Relaxed structures from a DFT study of Ru at the coincidence interface of Mo(110) with Ta-terminated WC-type TaN(0001)

They can include metastable forms and reference structures, such as a clean host or a free molecule. Learned potentials proposed many of the starting structures, and made any amorphous part.

A periodic cell (Mo89N42RuTa56), relaxed in r2SCAN with the first 43 atoms held:
188
Lattice="0 7.7175 0 -13.6428 0 0 -0.8689 -1.413 24.5561" pbc="T T T"
Mo -1.758 2.197 0.004
N -2.921 0.584 20.647
N -0.978 2.755 20.648
N -3.889 3.339 20.65
N -1.952 5.534 20.647
N -7.773 -1.166 20.66
N -10.701 -0.664 20.681
N -13.643 -0.034 20.654
N -5.828 1.098 20.654
N -8.746 1.564 20.668
N -11.68 2.104 20.679
N -6.8 3.826 20.656
N -9.723 4.302 20.677
N -12.662 4.89 20.669
N -4.857 6.083 20.653
Ta -3.247 -0.994 22.13
Ta -6.16 -0.54 22.134
Ta -9.056 -0.163 22.14
Ta -11.999 0.39 22.127
Ta -1.297 1.133 22.113
Ta -4.219 1.757 22.135
Ta -7.124 2.152 22.134
Ta -10.029 2.562 22.143
Ta -12.984 3.204 22.12
Ta -2.275 3.939 22.121
Ta -5.192 4.478 22.135
Ta -8.088 4.849 22.136
Ta -11.01 5.319 22.138
Ta -13.963 6.031 22.116
Mo -5.319 0.777 24.472
Mo -13.533 0.854 24.507
Mo -8.064 0.914 24.455
Mo -10.793 0.975 24.521
Mo -3.522 3.332 24.538
Mo -14.448 3.413 24.513
Mo -6.231 3.389 24.458
Mo -11.696 3.512 24.545
Mo -8.98 3.528 24.464
Mo -4.416 5.9 24.501
Mo -12.614 6.034 24.532
Mo -7.147 6.01 24.453
Mo -1.721 5.962 24.546
Mo -9.89 6.125 24.488
Mo -8.105 1.02 2.149
Mo -5.388 0.99 2.14
Mo -6.294 3.573 2.134
Mo -7.2 6.157 2.139
Mo -13.565 0.994 2.219
Mo -10.838 1.024 2.186
Mo -2.661 0.974 2.182
Mo -3.575 3.55 2.171
Mo -11.751 3.589 2.204
Mo -9.012 3.596 2.162
Mo -0.831 3.555 2.205
Mo -4.484 6.127 2.153
Mo -1.744 6.121 2.191
Mo -12.66 6.151 2.219
Mo -9.923 6.17 2.172
Mo -12.659 2.298 4.415
Mo -9.924 2.301 4.408
Mo -7.209 2.298 4.388
Mo -4.49 2.288 4.385
Mo -1.758 2.291 4.409
Mo -13.575 4.869 4.415
Mo -10.832 4.872 4.413
Mo -8.115 4.874 4.392
Mo -5.398 4.864 4.386
Mo -2.67 4.859 4.399
Mo -11.743 7.443 4.413
Mo -9.019 7.449 4.4
Mo -6.305 7.44 4.384
Mo -3.58 7.43 4.393
Mo -0.846 7.44 4.414
Mo -13.57 1.019 6.634
Mo -10.84 1.028 6.649
Mo -5.399 1.009 6.639
Mo -2.674 1.021 6.622
Mo -11.749 3.597 6.644
Mo -6.309 3.582 6.64
Mo -3.585 3.588 6.624
Mo -0.85 3.596 6.639
Mo -12.658 6.166 6.639
Mo -7.212 6.162 6.649
Mo -4.496 6.156 6.632
Mo -1.764 6.163 6.633
Mo -8.113 1.015 6.657
Mo -9.024 3.594 6.652
Mo -9.931 6.17 6.653
Mo -3.575 -0.272 8.843
Mo -0.857 -0.26 8.828
Mo -1.76 2.304 8.827
Mo -13.588 4.9 8.843
Mo -5.411 4.852 8.845
Mo -6.294 -0.289 8.894
Mo -11.752 -0.237 8.87
Mo -9.022 -0.25 8.9
Mo -12.672 2.333 8.857
Mo -9.928 2.329 8.892
Mo -7.211 2.3 8.898
Mo -4.492 2.293 8.862
Mo -10.838 4.904 8.881
Mo -8.115 4.889 8.905
Mo -2.692 4.88 8.857
Mo -2.7 0.969 11.046
Mo -3.591 3.53 11.039
Ru -4.523 6.104 11.049
Mo -12.662 6.244 11.048
Mo -5.384 0.94 11.087
Mo -8.099 1.035 11.134
Mo -13.58 1.051 11.058
Mo -10.852 1.145 11.101
Mo -6.269 3.541 11.116
Mo -0.867 3.592 11.085
Mo -11.759 3.71 11.068
Mo -9.022 3.654 11.133
Mo -7.207 6.131 11.129
Mo -1.763 6.154 11.073
Mo -9.945 6.27 11.123
Ta -6.149 -0.495 13.44
Ta -5.166 4.491 13.449
Ta -10.995 5.307 13.449
Ta -3.24 6.66 13.438
Ta -9.05 -0.122 13.456
Ta -11.978 0.347 13.453
Ta -1.295 1.048 13.474
Ta -4.223 1.754 13.458
Ta -7.122 2.209 13.457
Ta -10.019 2.582 13.451
Ta -12.964 3.132 13.465
Ta -2.251 3.858 13.489
Ta -8.09 4.903 13.453
Ta -13.955 5.947 13.472
N -10.688 -0.669 14.914
N -13.629 -0.081 14.921
N -2.922 0.551 14.932
N -5.824 1.106 14.935
N -8.737 1.579 14.932
N -11.666 2.081 14.91
N -0.962 2.708 14.939
N -3.886 3.327 14.946
N -6.789 3.843 14.933
N -9.712 4.309 14.924
N -12.646 4.85 14.911
N -1.942 5.498 14.939
N -4.853 6.081 14.932
N -7.763 6.569 14.932
Ta -6.155 -0.572 16.347
Ta -12.001 0.466 16.347
Ta -10.051 2.675 16.349
Ta -12.975 3.233 16.35
Ta -8.101 4.909 16.35
Ta -11.026 5.425 16.347
Ta -3.234 6.602 16.347
Ta -9.076 -0.069 16.35
Ta -1.285 1.062 16.352
Ta -4.209 1.644 16.351
Ta -7.128 2.17 16.352
Ta -2.259 3.835 16.357
Ta -5.182 4.399 16.35
Ta -13.951 6.006 16.351
N -10.702 -0.629 17.795
N -13.627 -0.05 17.792
N -2.911 0.538 17.792
N -5.83 1.08 17.795
N -8.752 1.589 17.797
N -11.676 2.131 17.794
N -0.959 2.721 17.794
N -3.885 3.298 17.795
N -6.803 3.824 17.796
N -9.727 4.336 17.796
N -12.652 4.897 17.793
N -1.935 5.493 17.793
N -4.858 6.052 17.793
N -7.777 6.564 17.796
Ta -3.239 -1.105 19.235
Ta -6.159 -0.575 19.237
Ta -9.081 -0.073 19.243
Ta -12.005 0.479 19.24
Ta -1.289 1.08 19.233
Ta -4.213 1.651 19.236
Ta -7.132 2.165 19.239
Ta -10.056 2.675 19.244
Ta -12.98 3.25 19.239
Ta -2.265 3.85 19.235
Ta -5.186 4.401 19.237
Ta -8.107 4.903 19.24
Ta -11.031 5.431 19.243
Ta -13.956 6.024 19.236

A periodic cell (Mo89N42RuTa56), relaxed in r2SCAN with the first 43 atoms held:
188
Lattice="0 7.7175 0 -13.6428 0 0 -0.8689 -1.413 24.5561" pbc="T T T"
Mo -1.758 2.197 0.004
N -2.921 0.584 20.647
N -0.978 2.755 20.648
N -3.889 3.339 20.65
N -1.952 5.534 20.647
N -7.773 -1.166 20.66
N -10.701 -0.664 20.681
N -13.643 -0.034 20.654
N -5.828 1.098 20.654
N -8.746 1.564 20.668
N -11.68 2.104 20.679
N -6.8 3.826 20.656
N -9.723 4.302 20.677
N -12.662 4.89 20.669
N -4.857 6.083 20.653
Ta -3.247 -0.994 22.13
Ta -6.16 -0.54 22.134
Ta -9.056 -0.163 22.14
Ta -11.999 0.39 22.127
Ta -1.297 1.133 22.113
Ta -4.219 1.757 22.135
Ta -7.124 2.152 22.134
Ta -10.029 2.562 22.143
Ta -12.984 3.204 22.12
Ta -2.275 3.939 22.121
Ta -5.192 4.478 22.135
Ta -8.088 4.849 22.136
Ta -11.01 5.319 22.138
Ta -13.963 6.031 22.116
Mo -5.319 0.777 24.472
Mo -13.533 0.854 24.507
Mo -8.064 0.914 24.455
Mo -10.793 0.975 24.521
Mo -3.522 3.332 24.538
Mo -14.448 3.413 24.513
Mo -6.231 3.389 24.458
Mo -11.696 3.512 24.545
Mo -8.98 3.528 24.464
Mo -4.416 5.9 24.501
Mo -12.614 6.034 24.532
Mo -7.147 6.01 24.453
Mo -1.721 5.962 24.546
Mo -9.89 6.125 24.488
Mo -8.103 1.013 2.148
Mo -5.388 0.985 2.14
Mo -6.292 3.568 2.135
Mo -7.198 6.151 2.139
Mo -13.563 0.987 2.218
Mo -10.837 1.017 2.187
Mo -2.659 0.968 2.182
Mo -3.573 3.543 2.17
Mo -0.828 3.549 2.206
Mo -11.749 3.583 2.203
Mo -9.011 3.589 2.163
Mo -12.658 6.144 2.22
Mo -4.48 6.122 2.155
Mo -1.743 6.115 2.191
Mo -9.922 6.164 2.173
Mo -12.653 2.286 4.415
Mo -9.92 2.294 4.406
Mo -7.207 2.289 4.389
Mo -4.484 2.276 4.388
Mo -1.754 2.278 4.408
Mo -2.664 4.846 4.401
Mo -13.569 4.857 4.411
Mo -10.829 4.863 4.414
Mo -8.111 4.866 4.394
Mo -5.393 4.852 4.386
Mo -11.738 7.433 4.413
Mo -9.016 7.439 4.402
Mo -6.302 7.43 4.386
Mo -3.577 7.417 4.39
Mo -0.84 7.428 4.414
Mo -13.561 1.001 6.639
Mo -5.394 0.991 6.637
Mo -2.664 0.996 6.63
Mo -11.739 3.585 6.639
Mo -6.301 3.567 6.643
Mo -3.576 3.562 6.628
Mo -0.833 3.57 6.635
Mo -7.208 6.143 6.647
Mo -4.487 6.137 6.628
Mo -1.756 6.139 6.619
Mo -12.654 6.152 6.642
Mo -10.837 1.013 6.657
Mo -8.113 1.003 6.651
Mo -9.02 3.58 6.655
Mo -9.93 6.158 6.659
Mo -3.566 -0.312 8.849
Mo -0.841 -0.277 8.826
Mo -1.736 2.274 8.834
Mo -2.655 4.842 8.832
Mo -13.577 4.875 8.842
Mo -11.753 -0.251 8.88
Mo -9.018 -0.266 8.9
Mo -6.301 -0.301 8.882
Mo -12.658 2.31 8.859
Mo -9.927 2.31 8.896
Mo -7.205 2.282 8.897
Mo -4.482 2.26 8.854
Mo -5.395 4.837 8.865
Mo -10.834 4.89 8.887
Mo -8.111 4.866 8.902
Mo -2.7 0.942 11.027
Mo -3.571 3.491 11.027
Mo -5.368 0.897 11.098
Ru -13.591 1.02 11.059
Mo -8.101 1.01 11.133
Mo -10.842 1.139 11.097
Mo -6.274 3.494 11.119
Mo -9.024 3.636 11.134
Mo -0.852 3.585 11.083
Mo -11.765 3.679 11.067
Mo -4.472 6.034 11.057
Mo -7.189 6.11 11.13
Mo -1.749 6.129 11.072
Mo -12.666 6.232 11.054
Mo -9.948 6.247 11.123
Ta -11.989 0.367 13.437
Ta -1.264 1.084 13.438
Ta -10.027 2.576 13.45
Ta -11.005 5.311 13.45
Ta -6.163 -0.5 13.457
Ta -9.063 -0.131 13.454
Ta -4.213 1.762 13.456
Ta -7.13 2.196 13.458
Ta -12.973 3.145 13.472
Ta -2.266 3.891 13.473
Ta -5.192 4.503 13.454
Ta -8.096 4.888 13.457
Ta -13.964 5.949 13.478
Ta -3.247 6.709 13.464
N -10.699 -0.666 14.909
N -13.637 -0.067 14.914
N -2.916 0.576 14.937
N -5.826 1.111 14.937
N -8.744 1.577 14.932
N -11.669 2.088 14.909
N -0.974 2.726 14.935
N -3.891 3.337 14.943
N -6.799 3.841 14.938
N -9.72 4.311 14.922
N -12.652 4.861 14.916
N -1.951 5.517 14.942
N -4.858 6.089 14.939
N -7.773 6.568 14.935
Ta -12.007 0.473 16.341
Ta -1.29 1.074 16.344
Ta -10.056 2.677 16.349
Ta -12.981 3.242 16.349
Ta -11.032 5.43 16.347
Ta -13.956 6.017 16.349
Ta -6.161 -0.568 16.353
Ta -9.082 -0.067 16.35
Ta -4.213 1.653 16.352
Ta -7.133 2.172 16.353
Ta -2.265 3.846 16.354
Ta -5.187 4.405 16.353
Ta -8.107 4.911 16.352
Ta -3.24 6.613 16.352
N -10.707 -0.625 17.794
N -13.631 -0.044 17.789
N -2.912 0.546 17.792
N -5.833 1.083 17.796
N -8.756 1.591 17.797
N -11.681 2.134 17.793
N -0.963 2.727 17.791
N -3.887 3.304 17.795
N -6.807 3.825 17.797
N -9.732 4.338 17.797
N -12.656 4.902 17.793
N -1.938 5.499 17.794
N -4.861 6.056 17.796
N -7.782 6.566 17.797
Ta -3.24 -1.102 19.236
Ta -6.161 -0.573 19.239
Ta -9.084 -0.071 19.243
Ta -12.007 0.481 19.238
Ta -1.29 1.083 19.231
Ta -4.214 1.654 19.237
Ta -7.134 2.166 19.24
Ta -10.058 2.677 19.244
Ta -12.982 3.253 19.238
Ta -2.266 3.853 19.234
Ta -5.188 4.402 19.238
Ta -8.109 4.904 19.241
Ta -11.033 5.433 19.243
Ta -13.958 6.028 19.235

A periodic cell (Mo89N42RuTa56), relaxed in r2SCAN with the first 43 atoms held:
188
Lattice="0 7.7175 0 -13.6428 0 0 -0.8689 -1.413 24.5561" pbc="T T T"
Mo -1.758 2.197 0.004
N -2.921 0.584 20.647
N -0.978 2.755 20.648
N -3.889 3.339 20.65
N -1.952 5.534 20.647
N -7.773 -1.166 20.66
N -10.701 -0.664 20.681
N -13.643 -0.034 20.654
N -5.828 1.098 20.654
N -8.746 1.564 20.668
N -11.68 2.104 20.679
N -6.8 3.826 20.656
N -9.723 4.302 20.677
N -12.662 4.89 20.669
N -4.857 6.083 20.653
Ta -3.247 -0.994 22.13
Ta -6.16 -0.54 22.134
Ta -9.056 -0.163 22.14
Ta -11.999 0.39 22.127
Ta -1.297 1.133 22.113
Ta -4.219 1.757 22.135
Ta -7.124 2.152 22.134
Ta -10.029 2.562 22.143
Ta -12.984 3.204 22.12
Ta -2.275 3.939 22.121
Ta -5.192 4.478 22.135
Ta -8.088 4.849 22.136
Ta -11.01 5.319 22.138
Ta -13.963 6.031 22.116
Mo -5.319 0.777 24.472
Mo -13.533 0.854 24.507
Mo -8.064 0.914 24.455
Mo -10.793 0.975 24.521
Mo -3.522 3.332 24.538
Mo -14.448 3.413 24.513
Mo -6.231 3.389 24.458
Mo -11.696 3.512 24.545
Mo -8.98 3.528 24.464
Mo -4.416 5.9 24.501
Mo -12.614 6.034 24.532
Mo -7.147 6.01 24.453
Mo -1.721 5.962 24.546
Mo -9.89 6.125 24.488
Mo -8.1 1.008 2.147
Mo -5.386 0.978 2.14
Mo -6.289 3.562 2.133
Mo -7.196 6.145 2.139
Mo -13.562 0.981 2.217
Mo -10.832 1.011 2.185
Mo -2.658 0.961 2.181
Mo -3.571 3.537 2.169
Mo -0.825 3.543 2.204
Mo -11.746 3.576 2.201
Mo -9.007 3.583 2.16
Mo -12.654 6.139 2.218
Mo -4.48 6.117 2.154
Mo -1.74 6.106 2.191
Mo -9.918 6.159 2.169
Mo -12.646 2.272 4.413
Mo -9.916 2.281 4.407
Mo -7.204 2.278 4.389
Mo -4.482 2.265 4.386
Mo -1.751 2.266 4.407
Mo -13.56 4.839 4.416
Mo -10.822 4.848 4.409
Mo -5.391 4.841 4.384
Mo -2.661 4.835 4.398
Mo -8.102 4.854 4.385
Mo -11.736 7.415 4.403
Mo -9.012 7.427 4.401
Mo -6.301 7.423 4.39
Mo -3.572 7.405 4.39
Mo -0.836 7.415 4.41
Mo -13.552 0.982 6.63
Mo -10.828 0.989 6.638
Mo -5.391 0.972 6.636
Mo -2.663 0.978 6.621
Mo -6.301 3.546 6.644
Mo -3.575 3.548 6.622
Mo -9.009 3.565 6.639
Mo -0.828 3.552 6.627
Mo -12.639 6.132 6.633
Mo -7.203 6.122 6.647
Mo -4.483 6.117 6.629
Mo -1.748 6.123 6.625
Mo -8.118 0.992 6.665
Mo -11.722 3.554 6.653
Mo -9.917 6.135 6.65
Mo -3.566 -0.337 8.844
Mo -0.828 -0.309 8.815
Mo -12.664 2.281 8.849
Mo -1.744 2.251 8.819
Mo -13.557 4.85 8.824
Mo -2.647 4.815 8.833
Mo -11.724 -0.263 8.861
Mo -9.003 -0.312 8.893
Mo -6.303 -0.33 8.883
Mo -4.475 2.234 8.853
Ru -9.902 2.275 8.87
Mo -7.183 2.257 8.895
Mo -8.116 4.815 8.898
Mo -5.39 4.812 8.867
Mo -10.823 4.872 8.87
Mo -2.666 0.909 11.026
Mo -3.569 3.452 11.033
Mo -11.718 3.629 11.023
Mo -12.644 6.166 11.045
Mo -5.365 0.868 11.099
Mo -13.557 0.98 11.065
Mo -8.111 1.001 11.114
Mo -10.832 1.068 11.092
Mo -6.272 3.469 11.118
Mo -0.834 3.531 11.079
Mo -9.014 3.61 11.137
Mo -4.464 6.004 11.063
Mo -7.185 6.085 11.129
Mo -1.751 6.089 11.06
Mo -9.927 6.221 11.109
Ta -10.033 2.582 13.446
Ta -11.008 5.319 13.445
Ta -6.17 -0.504 13.456
Ta -9.062 -0.133 13.45
Ta -12.001 0.381 13.464
Ta -1.302 1.11 13.473
Ta -4.227 1.772 13.455
Ta -7.135 2.187 13.455
Ta -12.98 3.182 13.458
Ta -2.279 3.924 13.473
Ta -5.199 4.504 13.455
Ta -8.096 4.886 13.46
Ta -13.967 6.003 13.473
Ta -3.257 6.719 13.463
N -10.701 -0.658 14.909
N -13.645 -0.045 14.93
N -2.928 0.586 14.941
N -5.833 1.113 14.937
N -8.75 1.58 14.927
N -11.68 2.102 14.908
N -0.978 2.748 14.936
N -3.895 3.345 14.941
N -6.804 3.842 14.938
N -9.723 4.315 14.919
N -12.659 4.88 14.913
N -1.956 5.531 14.942
N -4.863 6.094 14.939
N -7.777 6.569 14.935
Ta -9.086 -0.063 16.349
Ta -12.01 0.482 16.348
Ta -10.061 2.683 16.347
Ta -12.984 3.253 16.347
Ta -11.036 5.437 16.345
Ta -6.165 -0.564 16.353
Ta -1.294 1.085 16.353
Ta -4.218 1.66 16.353
Ta -7.138 2.175 16.352
Ta -2.269 3.856 16.354
Ta -5.192 4.41 16.353
Ta -8.112 4.914 16.352
Ta -13.961 6.028 16.351
Ta -3.244 6.62 16.354
N -10.709 -0.621 17.795
N -13.634 -0.037 17.793
N -2.916 0.551 17.794
N -5.837 1.087 17.796
N -8.76 1.595 17.796
N -11.683 2.141 17.794
N -0.965 2.735 17.793
N -3.89 3.309 17.795
N -6.81 3.828 17.797
N -9.735 4.342 17.796
N -12.658 4.909 17.793
N -1.941 5.505 17.794
N -4.864 6.059 17.796
N -7.785 6.569 17.797
Ta -3.242 -1.099 19.236
Ta -6.163 -0.571 19.239
Ta -9.085 -0.07 19.243
Ta -12.009 0.484 19.24
Ta -1.292 1.087 19.233
Ta -4.216 1.656 19.237
Ta -7.136 2.168 19.24
Ta -10.06 2.679 19.244
Ta -12.983 3.256 19.238
Ta -2.268 3.856 19.235
Ta -5.189 4.404 19.239
Ta -8.111 4.906 19.241
Ta -11.035 5.436 19.243
Ta -13.959 6.031 19.236

A slab (Mo90N42RuTa56), relaxed in r2SCAN with the first 43 atoms held:
189
Lattice="0 7.7175 0 -13.6428 0 0 0 0 35.09" pbc="T T F"
N -2.921 0.584 13.675
N -5.828 1.098 13.682
N -8.746 1.564 13.696
N -11.68 2.104 13.707
N -0.978 2.755 13.675
N -3.889 3.339 13.678
N -6.8 3.826 13.684
N -9.723 4.302 13.704
N -12.662 4.89 13.697
N -1.952 5.534 13.675
N -4.857 6.083 13.681
N -7.773 6.551 13.688
N -10.701 7.053 13.709
N 0 7.683 13.682
Ta -1.297 1.133 15.141
Ta -12.984 3.204 15.148
Ta -2.275 3.939 15.149
Ta -0.32 6.031 15.143
Ta -11.999 0.39 15.154
Ta -4.219 1.757 15.163
Ta -7.124 2.152 15.162
Ta -10.029 2.562 15.171
Ta -5.192 4.478 15.163
Ta -8.088 4.849 15.164
Ta -11.01 5.319 15.166
Ta -3.247 6.723 15.158
Ta -6.16 7.177 15.162
Ta -9.056 7.554 15.168
Mo -5.319 0.777 17.499
Mo -13.533 0.854 17.535
Mo -8.064 0.914 17.482
Mo -10.793 0.975 17.549
Mo -6.231 3.389 17.485
Mo -0.805 3.413 17.541
Mo -8.98 3.528 17.492
Mo -4.416 5.9 17.528
Mo -7.147 6.01 17.481
Mo -9.89 6.125 17.516
Mo -2.626 0.784 17.587
Mo -3.522 3.332 17.566
Mo -11.696 3.512 17.573
Mo -12.614 6.034 17.56
Mo -1.721 5.962 17.573
Ru -13.62 0 4.669
Ta -12.001 0.503 6.483
Ta -1.291 1.063 6.482
Ta -4.228 1.63 6.503
Ta -7.132 2.18 6.503
Ta -10.046 2.737 6.51
Ta -12.979 3.23 6.497
Ta -2.281 3.834 6.507
Ta -5.179 4.393 6.501
Ta -8.111 4.932 6.502
Ta -11.047 5.474 6.499
Ta -0.305 6.019 6.473
Ta -3.226 6.591 6.496
Ta -6.151 7.138 6.5
Ta -9.063 7.679 6.505
N -2.932 0.519 7.976
N -5.835 1.077 7.971
N -8.753 1.617 7.97
N -11.675 2.174 7.981
N -0.963 2.733 7.975
N -3.889 3.283 7.969
N -6.81 3.83 7.968
N -9.733 4.371 7.965
N -12.643 4.902 7.964
N -1.955 5.474 7.975
N -4.857 6.04 7.96
N -7.781 6.583 7.972
N -10.689 7.113 7.98
N -13.63 7.675 7.963
Ta -12.004 0.503 9.384
Ta -1.29 1.068 9.38
Ta -4.214 1.627 9.38
Ta -7.136 2.169 9.382
Ta -10.059 2.708 9.386
Ta -12.982 3.264 9.38
Ta -2.263 3.828 9.38
Ta -5.189 4.382 9.378
Ta -8.11 4.921 9.382
Ta -11.032 5.463 9.382
Ta -0.314 6.022 9.377
Ta -3.238 6.587 9.377
Ta -6.161 7.135 9.379
Ta -9.084 7.672 9.384
N -2.915 0.534 10.822
N -5.836 1.075 10.824
N -8.757 1.603 10.833
N -11.681 2.152 10.832
N -0.964 2.727 10.824
N -3.89 3.291 10.822
N -6.809 3.824 10.825
N -9.733 4.356 10.832
N -12.657 4.914 10.827
N -1.938 5.492 10.821
N -4.861 6.043 10.822
N -7.782 6.571 10.828
N -10.706 7.109 10.833
N -13.632 7.679 10.819
Ta -12.009 0.487 12.27
Ta -1.292 1.083 12.26
Ta -4.215 1.649 12.266
Ta -7.134 2.166 12.27
Ta -10.059 2.683 12.277
Ta -12.984 3.258 12.269
Ta -2.267 3.85 12.263
Ta -5.188 4.398 12.267
Ta -8.109 4.907 12.271
Ta -11.034 5.44 12.275
Ta -0.317 6.03 12.263
Ta -3.241 6.611 12.264
Ta -6.16 7.142 12.268
Ta -9.084 7.651 12.275
Mo -4.436 2.126 19.747
Mo -9.879 2.174 19.734
Mo -7.157 2.153 19.708
Mo -10.792 4.748 19.747
Mo -8.064 4.736 19.711
Mo -5.344 4.706 19.73
Mo -8.971 7.316 19.721
Mo -6.251 7.287 19.715
Mo -1.696 2.13 19.784
Mo -12.621 2.166 19.781
Mo -13.529 4.726 19.797
Mo -2.608 4.696 19.77
Mo -11.708 7.318 19.761
Mo -3.524 7.268 19.759
Mo -0.79 7.286 19.798
Mo -13.522 0.863 21.992
Mo -10.791 0.872 21.975
Mo -8.07 0.868 21.955
Mo -5.348 0.855 21.962
Mo -2.621 0.858 21.989
Mo -11.698 3.441 21.983
Mo -8.976 3.444 21.959
Mo -6.256 3.432 21.956
Mo -3.53 3.426 21.981
Mo -0.796 3.436 21.993
Mo -12.608 6.01 21.989
Mo -9.884 6.019 21.967
Mo -7.163 6.009 21.954
Mo -4.439 5.998 21.971
Mo -1.71 6.007 21.993
Mo -12.614 2.15 24.214
Mo -1.704 2.15 24.215
Mo -9.884 2.15 24.204
Mo -7.16 2.151 24.198
Mo -4.436 2.152 24.204
Mo -13.525 4.722 24.214
Mo -10.794 4.722 24.209
Mo -8.067 4.724 24.198
Mo -5.345 4.724 24.201
Mo -2.615 4.722 24.213
Mo -11.704 7.295 24.212
Mo -8.975 7.296 24.199
Mo -6.253 7.297 24.199
Mo -3.526 7.296 24.209
Mo -0.792 7.295 24.215
Mo -10.793 0.863 26.448
Mo -8.069 0.864 26.441
Mo -5.345 0.862 26.443
Mo -2.618 0.863 26.45
Mo -8.976 3.436 26.443
Mo -6.253 3.435 26.441
Mo -3.528 3.436 26.448
Mo -9.884 6.008 26.445
Mo -7.161 6.008 26.44
Mo -4.437 6.008 26.445
Mo -13.526 0.863 26.453
Mo -11.703 3.435 26.45
Mo -0.795 3.435 26.453
Mo -12.614 6.008 26.452
Mo -1.706 6.008 26.451
Mo -12.616 2.147 28.575
Mo -9.885 2.145 28.573
Mo -7.16 2.149 28.57
Mo -4.434 2.155 28.573
Mo -1.704 2.153 28.575
Mo -13.527 4.721 28.575
Mo -10.794 4.718 28.573
Mo -8.068 4.72 28.571
Mo -5.343 4.726 28.572
Mo -2.614 4.727 28.575
Mo -11.705 7.29 28.574
Mo -8.977 7.291 28.572
Mo -6.252 7.297 28.571
Mo -3.524 7.299 28.574
Mo -0.794 7.296 28.575
